Calculated properties

Compound, Space group, Case, Functional, Remark, Result
GaAlSb2, P-4m2, "point defect Zr_Ga, ordered alloy", DD-RSH-CAM, -, "dNN(Zr–Sb) at q = +1 2.79 angstrom; Zr displacement from the ideal lattice site, charge state +1 0.07 angstrom; dNN(Zr–Sb) at q = 0 2.78 angstrom; Zr displacement from the ideal lattice site, charge state 0 0.02 angstrom"
Al3Ir, P63/mmc, "free-standing 0.85 nm thick (11-20) film, 4 atomic layers, 300 K, current along [1-100]", PBEsol on rescaled r²SCAN geometries, not checked against measurements, conductance per unit width in the ballistic limit (Fermi energy shifted by -0.2 eV) 5.38 G₀/nm; conductance per unit width in the ballistic limit (Fermi energy shifted by -0.1 eV) 4.87 G₀/nm; conductance per unit width in the ballistic limit (Fermi energy shifted by +0.1 eV) 4.37 G₀/nm; conductance per unit width in the ballistic limit (Fermi energy shifted by +0.2 eV) 4.53 G₀/nm
RuH(PF3)4* → Ru(PF3)4* + H* on Al/Ru-terminated RuAl(110), -, -, RPBE//rev-vdW-DF2, "the barrier may be too low, as DFT didn't follow the whole path", "intrinsic activation energy of the surface step, from the adsorbed reactant 0.23 eV"
bare Ni(111), -, "C atom (in C6H18N3Ti; bonded to 3 H and N; one of 6 alike) of the adsorbed product of the step Ti(NMe2)4 → Ti(NMe2)3* + NMe2*, coverage 1.20 per nm²", RPBE ΔSCF on r²SCAN+rVV10 geometries, "not checked against measurements; the product may have lower forms; the hole is probably overscreened in this small cell; a charge-transfer final state, so the main line may lie higher", "core-level C 1s binding-energy shift (relative to C bonded to 3 H and N in gaseous Ti(NMe2)4, a mean over 8 such atoms, after adding the adsorbate-free surface's work function) 0.14 eV"
bare Ir(111), -, "N atom (in C6H18N3Ti; bonded to 2 C and Ti, and to Ir of the surface; one of 2 alike) of the adsorbed product of the step Ti(NMe2)4 → Ti(NMe2)3* + NMe2*, coverage 0.98 per nm²", PBEsol ΔSCF on r²SCAN+rVV10 geometries, not checked against measurements; the product may have lower forms, N 1s binding energy shift with respect to N bound to 2 C and one Ti in gas-phase TDMAT (work function of the adsorbate-free surface added) 1.41 eV
aluminium arsenide (AlAs), F-43m, "Fe substituting for Al at the As core of a 90° Shockley partial, Burgers vector 1/6⟨112⟩, line along ⟨110⟩, glide plane (111), core structure: glide set, with the double-period reconstruction, one defect per 16.1 Å of line", DFT (r2SCAN), "this method missed its lab check in Si; includes the potential of a charged line, which depends on the cell", "defect–dislocation binding energy for q = -1, positive for attraction 0.90 eV"
aqueous reaction HOCl + H16OSi10 (SMILES O[SiH]1[SiH]2[SiH2][SiH]3[SiH2][SiH]([SiH2]2)[SiH2][SiH]1[SiH2]3) → HCl + H16O2Si10 (SMILES O[Si]1(O)[SiH]2[SiH2][SiH]3[SiH2][SiH]([SiH2]2)[SiH2][SiH]1[SiH2]3), -, "undissociated solutes at 1 mol L⁻¹ in pure water, no explicit solvent molecules", ωB97M-V/C-PCM//B3LYP-D4, checked against only a few measurements, Gibbs free energy of reaction at 25 °C -348.0 kJ mol⁻¹
monoclinic zirconium(IV) oxide, P21/c, "vanadium-for-zirconium substitution, charge +2, spin 1/2, about C1 symmetry, nucleus: O with 4 Zr at 2.15 to 2.30 Å, 2.54 Å from the atom with the most spin", PBEsol on HSE06 geometries, "a lower, rearranged state exists", isotropic ¹⁷O HFCC -3.91 MHz; anisotropic part b of the ¹⁷O hyperfine interaction (A∥ = a_iso + 2b) -4.65 MHz; nuclear quadrupole coupling constant of ¹⁷O -0.74 MHz; atomic spin population (Voronoi partitioning) 0.027 electrons
bilayer of PtSSe (Se-Pt-S from the bottom) on HfS2 in AbC BaC stacking, -, "sites labeled bottom to top, uppercase for anions and lowercase for cations, strained to the same lattice parameter", HSE06 on r²SCAN+rVV10 geometries, not checked against measurements, VBM relative to the vacuum level above (at 0.41 of the way from Γ to K) -6.976 eV; share of the VBM partial charge density in layer 1 from the bottom 2 %; share of the VBM partial charge density in layer 2 from the bottom 98 %; energy of the conduction band bottom at M with the top-side vacuum level set to zero -5.833 eV; wavefunction weight on layer 1 from the bottom at the conduction band edge Ec 100 %; wavefunction weight on layer 2 from the bottom at the conduction band edge Ec 0.00 %
gas-phase oxidative addition of SiH2Cl2 to IrCl3 to form IrH(SiHCl2)Cl3, -, -, r²SCAN-D4//ωB97X-D3(BJ), the same calculation in ωB97M-V missed its lab check on activation energies; strong spin-orbit coupling is left out, "ΔHTS (T = 298 K, triplet, step 2/2, rel. to separated reactants) -83.1 kJ mol⁻¹"
hydroxylated (101) face of α-cristobalite SiO2 with 4.9 OH nm⁻² present as single silanols, -, "band of the bend of OH bonded to Si (mixed with the Si-O stretch of OH bonded to Si; the higher in wavenumber of 2 such; one mode per cell) at the reacting site after the step O-H* + HfCl4 → O-HfCl3* + HCl, simulation cell of 1.6 nm²", rev-vdW-DF2, such values missed their lab check in r2SCAN+rVV10; the product may have lower forms, vibrational frequency in the harmonic approximation 895 cm^-1
cubic yttrium sesquioxide, Ia-3, "(Zr_Y + V_O) complex, charge 0, spin 1/2, on the Y site with 6 O at a mean 2.28 Å, about C1 symmetry, nucleus: Zr with 5 O at 2.08 to 2.32 Å, part of the defect and with the most spin", DD-PBE0 on HSE06 geometries, -, quadrupole interaction constant eQV_zz/h for zirconium-91 -60.2 MHz; atomic spin population (Voronoi partitioning) 0.191 electrons